Simulation summary

When the ligand transfer F* + GaCl3 → Cl* + GaFCl2, which hands Cl to a top Hf atom (originally bonded to 5 F and 1 O) on amorphous HfO$_{2}$ with 6.7×10¹⁴ F atoms/cm² (1.19 nm^2 surface supercell) is calculated with r2SCAN+rVV10 (remark: not checked against measurements; one patch of a glass that a learned potential made; the surface is metastable, as it has a lower form), the energy of the most stable bound state found, relative to the separated reactants is -1.80 eV and the reaction energy from the most strongly bound state found to the separated products is 2.39 eV.
We ran ωB97M-V//r2SCAN+rVV10 on the ligand transfer F* + Hhfac → hfac* + HF, which hands hfac to a top Al atom (originally bonded to 2 O and 2 F) on F-terminated α-Al$_{2}$O$_{3}$(0001) (10.2 F/nm²) (1.37 nm^2 surface supercell) (remark: not checked against measurements; the starting site has a lower form) and found that its energy of the most stable bound state found, relative to the separated reactants is -1.48 eV and its reaction energy from the most strongly bound state found to the separated products is 0.75 eV.
When the ligand transfer F* + AlCl(CH3)2 → Cl* + AlF(CH3)2, which hands Cl to a top Zr atom (originally bonded to 5 F and 3 O; already with 2 Cl in place of as many F) on F-terminated m-ZrO$_{2}$($\bar{1}$11) (18.0 F nm⁻²) (1.33 nm^2 surface supercell) is calculated with rev-vdW-DF2//r2SCAN+rVV10 (remark: not checked against measurements; the starting surface has a lower form; the surface is metastable, as it has a lower form), the energy of the most stable bound state found, relative to the separated reactants is -1.46 eV.
When the ligand transfer F* + AlCl(CH3)2 → Cl* + AlF(CH3)2, which hands Cl to a top Hf atom (originally bonded to 6 F) on HfF$_{4}$ surface with ($\bar{1}$11) orientation (1.78 nm^2 surface supercell) is calculated with r2SCAN+rVV10 (remark: not checked against measurements), the energy of the most stable bound state found, relative to the separated reactants is -1.85 eV and the reaction energy from the most strongly bound state found to the separated products is 1.84 eV.
We ran r2SCAN+rVV10 on the ligand transfer F* + AlCl(CH3)2 → CH3* + AlFCl(CH3), which hands CH3 to a top Ti atom (originally bonded to 4 O and 2 F) on fluorinated anatase TiO$_{2}$(101) carrying 10.3 F/nm² (1.16 nm^2 surface supercell) (remark: not checked against measurements) and found that its energy of the most stable bound state found, relative to the separated reactants is -0.98 eV and its reaction energy from the most strongly bound state found to the separated products is 0.97 eV.
When the ligand transfer F* + SiBr4 → Br* + SiFBr3, which hands Br to a top Zn atom (originally bonded to 5 F) on ZnF$_{2}$ surface with (110) orientation (1.65 nm^2 surface supercell) is calculated with rev-vdW-DF2//r2SCAN+rVV10 (remark: not checked against measurements), the energy of the most stable bound state found, relative to the separated reactants is -1.57 eV and the reaction energy from the most strongly bound state found to the separated products is 0.65 eV.
We ran HSE06-D3(BJ)//r2SCAN+rVV10 on the ligand transfer F* + SiCl4 → Cl* + SiFCl3, which hands Cl to a top Ga atom (originally bonded to 5 F) on GaF3(01-12) at its fivefold site (2.01 nm² cell) (remark: not checked against measurements) and found that its energy of the most stable bound state found, relative to the separated reactants is -1.63 eV and its reaction energy from the most strongly bound state found to the separated products is 0.88 eV.
We ran r2SCAN+rVV10 on the ligand transfer F* + Ga(NMe2)3 → NMe2* + GaF(NMe2)2, which hands NMe2 to a top Zr atom (originally bonded to 6 F) on β-ZrF4(-111) (1.80 nm² cell) (remark: not checked against measurements) and found that its energy of the most stable bound state found, relative to the separated reactants is -2.05 eV and its reaction energy from the most strongly bound state found to the separated products is 2.13 eV.